DFT results

Sc5ZnGa4 in P4/mmm, tetragonal was studied in r2SCAN meta-GGA, where its volume-specific absorption cross-section σ_abs/V of a small sphere in H₂O (400–700 nm) equals 13 μm²/μm³ and its volume-specific absorption cross-section σ_abs/V of a small sphere in H₂O (700–1350 nm) equals 3.2 μm²/μm³.

Within r2SCAN meta-GGA, MgCrIn5 in P4/mmm, tetragonal is found to have a volume-specific absorption cross-section σ_abs/V of a small sphere in H₂O (400–700 nm) of 9.9 μm²/μm³ and a volume-specific absorption cross-section σ_abs/V of a small sphere in H₂O (700–1350 nm) of 2.6 μm²/μm³.

Within r2SCAN meta-GGA, Fe3Co in P2/m, monoclinic is found to have a volume-specific absorption cross-section σ_abs/V of a small sphere in H₂O (400–700 nm) of 15 μm²/μm³ and a volume-specific absorption cross-section σ_abs/V of a small sphere in H₂O (700–1350 nm) of 5.5 μm²/μm³.

Within r2SCAN meta-GGA, Rh4Pt4Sb in I4/mmm, tetragonal is found to have a volume-specific absorption cross-section σ_abs/V of a small sphere in H₂O (400–700 nm) of 11 μm²/μm³ and a volume-specific absorption cross-section σ_abs/V of a small sphere in H₂O (700–1350 nm) of 3.1 μm²/μm³.